DFT results

orthorhombic Sr2HfO4 in Pbam by r²SCAN -> computed energy band gap 4.0 eV
monoclinic Cr7Se9Br3 in Cm by r²SCAN -> net magnetic moment μ 1.1 μB per atom
orthorhombic RbAuTe in Pmma by DD-r²SCANH with spin-orbit coupling -> E_g^dir − E_g (DD-r2SCANH) 0.00 eV
Li2MoCl4 in P4/mcc by r²SCAN+U+rVV10 -> computed minimum direct band gap 3.01 eV
hexagonal NaBaPdH3 in P63/mmc by r²SCAN -> mean atomic volume 16 Å³/atom
tetragonal NdFeGe3 in I4mm by r²SCAN -> ΔE_f -0.4 eV/atom
tetragonal ErCrO4 in I41/amd by r²SCAN+U (remark: 4f levels left out) -> relative volume change on filling with lithium 3.2 %, average lithium insertion voltage 2.47 V, mean binding energy of lithium in the interstices 2.47 eV/atom, inserted Li per f.u. 0.5, decomposition energy after filling with lithium (negative if stable) 79 meV/atom
Al3CrO6 in R32 by GGA-PBE -> ρ_calc 4.21 g/cc, formation energy with respect to competing phases 21 meV/atom, E_coh 6.02 eV/atom